[RPBE + a Boltzmann size-effect model] Li [Im-3m], averaged over orientations, single crystal with fully diffuse surfaces: film resistivity ρ at t = 5 nm, T = 295 K = 20.8 uOhm cm, film resistivity ρ at t = 10 nm, T = 295 K = 15.8 uOhm cm, film resistivity ρ at t = 20 nm, T = 295 K = 13.1 uOhm cm, film resistivity ρ at t = 50 nm, T = 295 K = 11.3 uOhm cm
[r2SCAN + a Boltzmann size-effect model] hexagonal CaPt5 [P6/mmm], no grain boundaries, completely diffuse surface scattering, orientation average (remark: not checked against measurements; its bulk resistivity comes from a calculation that missed its lab check): film resistivity ρ at t = 5 nm, T = 295 K = 30.9 uOhm cm, film resistivity ρ at t = 10 nm, T = 295 K = 24.5 uOhm cm, film resistivity ρ at t = 20 nm, T = 295 K = 21.2 uOhm cm, film resistivity ρ at t = 50 nm, T = 295 K = 19.3 uOhm cm
[RPBE + a Boltzmann size-effect model] tetragonal LaOs2Si2 [I4/mmm], no grain boundaries, completely diffuse surface scattering, orientation average (remark: not checked against measurements; its bulk resistivity comes from a calculation that missed its lab check): film resistivity ρ at t = 5 nm, T = 295 K = 38.9 uOhm cm, film resistivity ρ at t = 10 nm, T = 295 K = 30.3 uOhm cm, film resistivity ρ at t = 20 nm, T = 295 K = 25.9 uOhm cm, film resistivity ρ at t = 50 nm, T = 295 K = 23.4 uOhm cm
[r2SCAN + a Boltzmann size-effect model] B2 RuAl [Pm-3m], (110) top surface, current along [001], single crystal with fully diffuse surfaces (remark: not checked against measurements; its bulk resistivity comes from a calculation that missed its lab check): film resistivity ρ at t = 5 nm, T = 295 K = 10.7 uOhm cm, film resistivity ρ at t = 10 nm, T = 295 K = 8.69 uOhm cm, film resistivity ρ at t = 20 nm, T = 295 K = 7.64 uOhm cm